Crystal	Symmetry	System	Method	Remark	Formation enthalpy [eV/atom]	experimental value
CuCrTa2	P4/mmm	-	PET-OMat-S (machine-learned potential)	-	0.1	-
W3Ir2Ni	P4/mmm	-	r2SCAN	-	-0.1	-
Pb5SSeTe3	R3m	-	SCAN+rVV10	doubtful: it includes the strain energy of another functional's geometry	-0.2	-
SnHfS4	C2/m	-	rev-vdW-DF2	-	-1.1	-
RbNaBa2P2	P-4m2	-	MS-B86bl	-	-0.7	-
MgZnHg2Te4	I-42m	-	PET-MAD-S 1.6+D3(BJ) (machine-learned potential)	-	-0.5	-
Ta3Si5C8	P3m1	-	mBEEF	-	0.0	-
Zn5Cd3S6Se2	P3m1	-	PBEsol	-	-0.7	-
Nb2WGe2Si4	C2/m	-	MS-B86bl	doubtful: it includes the strain energy of another functional's geometry	-0.3	-
C8H24Cl2AuN4O8	P-1	-	PBEsol	doubtful: it includes the strain energy of another functional's geometry	-0.2	-
WRhNi2	P4/mmm	-	LDA	doubtful: it includes the strain energy of another functional's geometry	0.0	-
BaSb3	P21/c	-	SevenNet-0 (machine-learned potential)	-	-0.6	-
GaTi3	Cmcm	-	PET-OMat-S (machine-learned potential)	-	-0.3	-
yttrium monocarbide	F-43m	-	SOGGA11	-	0.3	-
InWTiC	P63mc	-	PBEsol	-	-0.4	-
YAgSi	P63/mmc	-	OFR2	-	-0.6	-
Ag14RuCo	Cmmm	-	LDA	doubtful: it includes the strain energy of another functional's geometry	0.2	-
Si3CO8	C2	-	r2SCAN+D3(BJ)	-	-2.4	-
AgRb3H4	Imm2	-	LDA	doubtful: it includes the strain energy of another functional's geometry	-0.2	-
MnFeSn	Pnma	-	PET-OMat-S (machine-learned potential)	-	0.1	-
Cu3Pd8	C2/m	-	SevenNet-0 (machine-learned potential)	-	-0.1	-
ordered AlAs0.375Sb0.625	R3m	R3m ordering, 25% unlike pairs	HSE06	-	-0.4	-
Ru2BaSb2	I4/mmm	-	LDA	-	-0.4	-
AsAlNSb	P3m1	-	r2SCAN	-	0.4	-
lanthanum monogermanide	P63/mmc	wurtzite starting geometry	PBEsol	-	-0.2	-
LiRhCo2C	P4/mmm	-	SevenNet-0 (machine-learned potential)	-	-0.1	-
BaSr2Bi2O6	I4/mmm	-	LDA	doubtful: it includes the strain energy of another functional's geometry	-2.3	-
magnesium monosulfide	P63mc	initial space group P63mc	HSE06	doubtful: it includes the strain energy of another functional's geometry	-1.6	MgS (Fm-3m): formation enthalpy -346 kJ/mol (298.15 K)
In8IrLa2	P4/mmm	-	SevenNet-l3i5 (machine-learned potential)	-	-0.5	-
C4H6N2Se3	P21/c	-	LDA	doubtful: it includes the strain energy of another functional's geometry	0.1	-
Zr3GeN	Cmcm	-	vdW-DF2	-	-1.1	-
Co3NbSi4	R3	-	LAK	doubtful: it includes the strain energy of another functional's geometry	0.0	-